Simulation summary

Formula, Symmetry, System, Method, Remark, Result
Rb2SbSeCl5, I4mm, "+3.38% shear, axes [110] and [001]", r²SCAN, -, strain-induced change in total energy 0.936 meV/atom; shear stress τ 0.293 GPa
Hg5Se4Te, P3m1, -1.5% strain applied along the [0001] axis, PBEsol, -, strain-induced change in total energy 1.265 meV/atom; σ_uniaxial (tensile > 0) -0.877 GPa
C4H8N2O2Se, P-1, +1.5% uniaxial strain along [010], HSE06+D3, doubtful: the differences between the cells may be largely numerical noise or rounding, strain-induced change in total energy -0.032 meV/atom
MnTiF6, Fm-3m, biaxially strained by -1.5% in the (111) plane, PET-OMat-S (machine-learned potential), -, strain-induced change in total energy 1.319 meV/atom; direction-averaged in-plane stress σ_ip (positive for tension) -1.003 GPa